Simulation summary

crystal	symmetry	lab value	theory	remark	result
CrSn3Ge12Te16	No. 160	-	DFT (r2SCAN)	the magnetic order is undecided	largest atomic moment 3.85 μB; magnetisation 0.05 T; size of the spin polarisation at Fermi level 100 %; lead of parallel spins over the best other order -0.6 meV per magnetic atom
Ni5Nb3O12	No. 146	-	DFT (r2SCAN)	-	largest atomic moment 1.60 μB; magnetisation 0.28 T; size of the spin polarisation at Fermi level 97 %; lead of parallel spins over the best other order -6 meV per magnetic atom
AuCu3-type GdSn3	-	-	DFT (r2SCAN)	-	largest atomic moment 7.13 μB; magnetisation 0.00 T; size of the spin polarisation at Fermi level 0.00 %; lead of parallel spins over the best other order -27 meV per magnetic atom
Mg12Ni23VO36	No. 8	-	r2SCAN+U	-	largest atomic moment 2.23 μB; magnetisation 0.09 T; lead of parallel spins over the best other order -69 meV per magnetic atom
Zr2TiSi2	No. 127	-	DFT (r2SCAN)	-	largest atomic moment 0.78 μB; magnetisation 0.00 T; size of the spin polarisation at Fermi level 0.00 %; lead of parallel spins over the best other order -31 meV per magnetic atom
RbSr2GdSn12O16	No. 143	-	DFT (r2SCAN)	the magnetic order is undecided	largest atomic moment 6.87 μB; magnetisation 0.14 T; lead of parallel spins over the best other order 0.0 meV per magnetic atom
CoNiB	No. 127	-	DFT (r2SCAN)	-	largest atomic moment 1.41 μB; magnetisation 0.00 T; size of the spin polarisation at Fermi level 0.00 %; lead of parallel spins over the best other order -12 meV per magnetic atom
Ba2Sr3BiCuTi5O18	No. 143	-	DFT (r2SCAN)	the magnetic order is undecided	largest atomic moment 1.02 μB; magnetisation 0.06 T; lead of parallel spins over the best other order -0.1 meV per magnetic atom
CuSiO3	P-1	-	r2SCAN+U+rVV10	the magnetic order is undecided	largest atomic moment 0.76 μB; magnetisation 0.00 T; lead of parallel spins over the best other order -1 meV per magnetic atom
Ru2PtZn6	I4/mmm	-	DFT (r2SCAN)	the magnetic order is undecided	largest atomic moment 0.33 μB; magnetisation 0.07 T; size of the spin polarisation at Fermi level 14 %; lead of parallel spins over the best other order 1 meV per magnetic atom
Mg8ZnMo15O32	No. 8	-	r2SCAN+U	-	largest atomic moment 1.75 μB; magnetisation 0.03 T; lead of parallel spins over the best other order -196 meV per magnetic atom
Ti7Pd11In2	No. 44	-	DFT (r2SCAN)	the magnetic order is undecided	largest atomic moment 0.83 μB; magnetisation 0.06 T; size of the spin polarisation at Fermi level 3 %; lead of parallel spins over the best other order -2 meV per magnetic atom
MnIr2Al4	R-3m	-	DFT (r2SCAN)	-	largest atomic moment 3.51 μB; magnetisation 0.37 T; size of the spin polarisation at Fermi level 29 %; lead of parallel spins over the best other order 10 meV per magnetic atom
Co3PtN	No. 194	-	DFT (r2SCAN)	-	largest atomic moment 2.13 μB; magnetisation 1.30 T; size of the spin polarisation at Fermi level 62 %; lead of parallel spins over the best other order 23 meV per magnetic atom
PbCu5Pt2O12	No. 201	-	DFT (r2SCAN)	-	largest atomic moment 0.80 μB; magnetisation 0.17 T; size of the spin polarisation at Fermi level 83 %; lead of parallel spins over the best other order 34 meV per magnetic atom
MnFeOs3	Cmcm	-	DFT (r2SCAN)	-	largest atomic moment 2.88 μB; magnetisation 0.00 T; size of the spin polarisation at Fermi level 0.00 %; lead of parallel spins over the best other order -195 meV per magnetic atom
Ba5Nb5O14	P2/m	-	DFT (r2SCAN)	the magnetic order is undecided	largest atomic moment 0.07 μB; magnetisation 0.01 T; size of the spin polarisation at Fermi level 2 %; lead of parallel spins over the best other order 1 meV per magnetic atom
Mg7Ni4V4O17	No. 1	-	hybrid DFT (HSE06)	-	largest atomic moment 1.70 μB; magnetisation 0.15 T; lead of parallel spins over the best other order -203 meV per magnetic atom
WMo2O6	No. 136	-	r2SCAN+U+rVV10	-	largest atomic moment 1.66 μB; magnetisation 0.00 T; lead of parallel spins over the best other order -67 meV per magnetic atom
TaMn2Co3Sb3	No. 44	-	DFT (r2SCAN)	-	largest atomic moment 3.83 μB; magnetisation 0.53 T; size of the spin polarisation at Fermi level 100 %; lead of parallel spins over the best other order 55 meV per magnetic atom
Ni5Al2O8	No. 12	-	r2SCAN+U	-	largest atomic moment 1.73 μB; magnetisation 0.17 T; lead of parallel spins over the best other order -90 meV per magnetic atom
FeCo4Al3	Im-3m	-	DFT (r2SCAN)	-	largest atomic moment 2.85 μB; magnetisation 0.65 T; size of the spin polarisation at Fermi level 98 %; lead of parallel spins over the best other order 52.4 meV per magnetic atom
CoRu2Si3	P212121	-	DFT (r2SCAN)	-	largest atomic moment 1.01 μB; magnetisation 0.16 T; size of the spin polarisation at Fermi level 52 %; lead of parallel spins over the best other order 22 meV per magnetic atom
Na12Fe12Te7SeO48	No. 148	-	r2SCAN+rVV10	-	largest atomic moment 3.66 μB; magnetisation 0.00 T; lead of parallel spins over the best other order -55 meV per magnetic atom
Nd2Mn2O7	No. 227	-	DFT (r2SCAN)	4f moments left out	largest atomic moment 2.62 μB; magnetisation 0.53 T; lead of parallel spins over the best other order 1 meV per magnetic atom
ZnFe7Si4O16	P21/c	-	r2SCAN+U	-	largest atomic moment 3.48 μB; magnetisation 0.00 T; lead of parallel spins over the best other order -14 meV per magnetic atom
Li2Al2VO5	No. 2	-	DFT (r2SCAN)	-	largest atomic moment 2.14 μB; magnetisation 0.00 T; lead of parallel spins over the best other order -242 meV per magnetic atom
naquite (iron monosilicide)	-	FeSi (phase not stated): saturation moment per atom = 0.1 μB (5 K, disordered alloy, per Fe atom, magnetisation measurements)	DFT (r2SCAN)	the magnetic order is undecided	largest atomic moment 1.50 μB; magnetisation 0.00 T; size of the spin polarisation at Fermi level 0.00 %; lead of parallel spins over the best other order -2.8 meV per magnetic atom
Ag4MnRu3(SO4)8	No. 12	-	DFT (r2SCAN)	-	largest atomic moment 4.06 μB; magnetisation 0.02 T; lead of parallel spins over the best other order -11 meV per magnetic atom
GdSn22SbO48	No. 8	-	DFT (r2SCAN)	the magnetic order is undecided	largest atomic moment 6.81 μB; magnetisation 0.09 T; lead of parallel spins over the best other order 0.0 meV per magnetic atom
Mn4CoSb2	I4/mcm	-	DFT (r2SCAN)	-	largest atomic moment 3.64 μB; magnetisation 1.51 T; size of the spin polarisation at Fermi level 3 %; lead of parallel spins over the best other order 46.7 meV per magnetic atom
Ti2Ru3O10	No. 65	-	DFT (r2SCAN)	-	largest atomic moment 0.90 μB; magnetisation 0.00 T; size of the spin polarisation at Fermi level 1 %